First-principles data

crystal  space group  system  functional  remark  result
Cs2AgRhCl6  P-3m1  -  PET-OMAD-S (machine-learned potential)  -  VRH shear modulus G 4.09 GPa; isotropic Young's modulus in the Voigt–Reuss–Hill (VRH) scheme 10.65 GPa; elastic stiffness c11 23.88 GPa; elastic stiffness c12 6.58 GPa; elastic stiffness c13 1.29 GPa; elastic stiffness c33 17.23 GPa
Y3LuZn2In2  I4mm, tetragonal  -  HSE06  -  ΔHf -0.50 eV atom⁻¹
Y2BiO2  I4/mmm, tetragonal  +4.5% uniaxial strain along [100]  PBEsol  without LO-TO splitting  highest Γ-point phonon frequency 528 cm^-1
Na2AlH5  P4/mmm  -  GW (G0W0 from r2SCAN)  -  computed band gap Eg 4.55 eV
K2Sn2TeSe5  P1, triclinic  -  MACE-MPA-0 (machine-learned potential)  -  mean atomic volume 34.7 Å3/atom
CaMg2PAs  P3m1, trigonal  -  HSE06  -  lowest optical phonon frequency at Γ (imaginary shown as negative) 136.5 cm^-1
RhTeS2  C2/m, monoclinic  -  HSE06  -  ΔHf -0.39 eV atom⁻¹
wurtzite ZnSe  -  -1.5% biaxial strain in the (10-10) plane  PET-OMAD-S (machine-learned potential)  -  E_strain 3.645 meV per atom; ⟨σ∥⟩ (tension positive) -1.740 GPa